Computed values

[RPBE ΔSCF on r2SCAN+rVV10 geometries] bare Ta(110), surface Ta atom (bonded to H and 10 Ta, and to C and Si of the adsorbate; 0.2 Å above the adsorbate-free surface's top heavy atom; one of 2 alike) beside reacted SiMe3Cl (split into C3H9Si (on Ta) and Cl (on Ta)), coverage 0.81 per nm² (remark: its lab check passed, but had no case like this; other products may be lower): core-level Ta 4f7/2 binding energy (from the Fermi level, calibrated to one measured line) = 22.07 eV, core-level Ta 4f7/2 binding-energy shift (relative to the substrate's own line) = 0.50 eV